First-principles data

Formula	Symmetry	Method	Energy of mixing from SnGeBi2Te5 and PbGeBi2Te5 in the P1 structure [meV/atom]
SnPbGe₂Bi₄Te₁₀	P1	PBEsol	0.282